First-principles data

With harmonic transition-state theory on r²SCAN+rVV10//rev-vdW-DF2, we obtain for Pt(CH3)(CO)2* → Pt(CH3)(CO)* + CO* on Pt(111) (remark: the same calculation in rev-vdW-DF2 missed its lab check on barriers; a ligand is bound by another atom than usual) a log10(kf/s⁻¹) at 200 °C of 11.6, a log10(kf/s⁻¹) at 300 °C of 11.9 and a log10(kf/s⁻¹) at 400 °C of 12.1.
Calculations on an O atom (neighbours Ga at 1.83 Å (which has 4 O), Ga at 1.83 Å (2 O), Zn at 2.00 Å (4 O); 2.89 Å from the defect) at an O vacancy holding one H (charge 0; as H on metal; the missing O was bonded to 1 Ga and 2 Zn; nearest metals Zn at 1.6 Å, Zn at 1.8 Å, Ga at 2.2 Å, Zn at 3.3 Å and Ga at 3.3 Å) in amorphous InGaZnO4 of low density (5.53 g/cm³) with r2SCAN (remark: a learned potential made the glass; this form is never the stable one in HSE06) yield a l = 0 component of the spin population in the atom's PAW augmentation sphere of 0.005 electrons and an atomic p spin population (PAW sphere) of 0.071 electrons.
With HSE06, we obtain for the Mo_Ga defect in beta-gallium oxide (charge +2, spin 1/2, on the Ga site with 6 O at a mean 2.00 Å, about Cs symmetry, nucleus: Mo with 6 O at 1.90 to 2.09 Å, part of the defect and with the most spin) (remark: transition-metal guests' couplings missed their lab check; the orbital term is left out, and may be large) an isotropic ⁹⁵Mo hyperfine coupling a of 75.8 MHz and an anisotropic ⁹⁵Mo hyperfine constant b (A∥ = a + 2b) of 35.0 MHz.
Calculations on a Ga atom (bonded to 5 O; 3.73 Å from the defect) at an O vacancy (charge 0; the missing O was bonded to 1 Ga and 2 Zn; nearest metals Ga at 1.5 Å, Zn at 1.6 Å, Zn at 1.7 Å, Zn at 3.5 Å and Zn at 3.6 Å) in amorphous GaZnO_x (Ga/Zn = 1/1) with LAK on r²SCAN geometries (remark: such values missed their lab check; a learned potential made the glass) yield a ⁷¹Ga QCC (C_Q) of 23.1 MHz.
With LAK on r²SCAN geometries, we obtain for an O atom (bonded to 1 In, 1 Ga and 1 Zn; 3.24 Å from the defect) at interstitial H (charge -1; as H on metal; nearest metals Zn at 1.6 Å, Zn at 1.8 Å, Zn at 2.7 Å, Zn at 3.0 Å and Ga at 3.1 Å) in non-crystalline In–Ga–Zn oxide with [In]:[Ga]:[Zn] = 1:1:4 (remark: such values missed their lab check; a learned potential made the glass; usually not the lowest form at this charge) a C_Q(¹⁷O) of 4.45 MHz.
Calculations on Al-site Ge at a c-type TSD in hexagonal aluminum nitride (#186) (screw dislocation, b = [0001], line parallel to b, lowest-energy core configuration found, 1 defect per 10.0 Å of dislocation length) with r2SCAN yield a nearest-neighbour distance of Ge in the bulk, charge state +1 of 1.87 Å and a Löwdin atomic charge on Ge in the bulk (q = +1) of 1.27 e.
Calculations on those unreacted O-H bonds that were held in place (2 per cell) around the step Mg-O-H* + HfCl4 → Mg-O-HfCl3* + HCl (earlier: MgCp2 binds at O-H and loses Cp as CpH, then H2O replaces the grafted group's Cp with OH, releasing CpH) on low-cristobalite SiO2(101) (single-silanol coverage: 4.9 nm⁻²) (1.6 nm² supercell) with finite-field PBEsol (remark: not checked against measurements; other bonds also changed, which the equation doesn't show; the product may have lower forms; each bond is taken as a local mode) yield a total IR intensity of their stretching modes after the reaction step (electric field normal to the surface) of 14 km/mol.
With HISS, we obtain for an O vacancy near the interface of ZrO2/SiO2 on Si(001) (1.7 Å into the amorphous SiO2 from interface 3, the second interface of SiO2 with ZrO2, at a site bonded to 2 Si) (remark: one site in one model; a metastable level in HSE06; includes a wider rearrangement of the stack; not converged with the cell's size; the same calculation in HSE06 missed its lab check) a thermodynamic transition level ε(+2/+1) relative to the Si valence band maximum of 1.36 eV.